Calculated properties

PBE run on beta-germanium(IV) nitride (space group P63/m), +1.5% uniaxial strain along [0001] finished: volume = 13.1 Å³/atom